r2SCAN+rVV10 run on Tl2DyCl5 (Pnma) finished: ΔEf = -2.02 eV per atom
rev-vdW-DF2 run on Sb₄Te₃ (R3̄m, #166) finished: density = 6.38 g/cc, energy relative to competing phases = 4 meV per atom, N(EF) = 0.03 per eV per atom
BSE on r2SCAN run on CaN₁₀Si₇ (Pc, #7) finished: linear dichroism at the N 1s absorption edge = 2.54 Mb, BSE depth of the lowest-energy N K-edge XAS peak below the CBM = 0.5 eV
isotropic Eliashberg theory in r2SCAN run on Sc₂TiN₃ (scandium titanium nitride) (Immm, #71) finished: superconducting critical temperature Tc from the isotropic Eliashberg equations = 0.7 K